DFT-r2SCAN run on Zr2HfSiO8 (I-42m), at 5 GPa finished: (V − V0)/V0 = -2.038 %